{"formula": "hexagonal W3MoTe8", "sg": "P-6m2", "xc": "HSE", "electronic contribution to the dielectric constant": 14.0, "RI": 3.75, "birefringence Δn": 1.318, "normal-incidence reflectance below the band gap": 0.335, "electronic polarizability αe [Å³ per formula unit]": 59.8}
{"formula": "orthorhombic KTaB2O6", "sg": "Pmn2_1", "xc": "HSE", "electronic contribution to the dielectric constant": 2.92, "RI": 1.71, "birefringence Δn": 0.021, "normal-incidence reflectance below the band gap": 0.068, "electronic polarizability αe [Å³ per formula unit]": 12.5}
{"formula": "Co2V2O5(SeO3)2", "sg": "P21/m", "xc": "HSE", "electronic contribution to the dielectric constant": 3.98, "RI": 2.00, "birefringence Δn": 0.223, "normal-incidence reflectance below the band gap": 0.110, "electronic polarizability αe [Å³ per formula unit]": 26.4}
{"formula": "rhombohedral silver aluminate", "sg": "R3m", "xc": "HSE", "electronic contribution to the dielectric constant": 4.66, "RI": 2.16, "birefringence Δn": 0.116, "normal-incidence reflectance below the band gap": 0.135, "electronic polarizability αe [Å³ per formula unit]": 5.62}
{"formula": "rhombohedral CrTa3(PO4)6", "sg": "R3", "xc": "HSE", "electronic contribution to the dielectric constant": 2.96, "RI": 1.72, "birefringence Δn": 0.025, "normal-incidence reflectance below the band gap": 0.070, "electronic polarizability αe [Å³ per formula unit]": 44.7}
{"formula": "monoclinic sodium phosphite", "sg": "P2_1/c", "xc": "r²SCAN", "electronic contribution to the dielectric constant": 2.34, "ε_ionic": 3.12, "RI": 1.53, "birefringence Δn": 0.005, "normal-incidence reflectance below the band gap": 0.044, "electronic polarizability αe [Å³ per formula unit]": 6.15}
{"formula": "rhombohedral Ba2La2NiW2O12", "sg": "R-3m", "xc": "HSE", "electronic contribution to the dielectric constant": 4.45, "RI": 2.11, "birefringence Δn": 0.087, "normal-incidence reflectance below the band gap": 0.127, "electronic polarizability αe [Å³ per formula unit]": 32.3}
{"formula": "monoclinic copper(II) fluoride", "sg": "P2_1/c", "xc": "HSE", "electronic contribution to the dielectric constant": 2.51, "RI": 1.58, "birefringence Δn": 0.097, "normal-incidence reflectance below the band gap": 0.051, "electronic polarizability αe [Å³ per formula unit]": 2.75}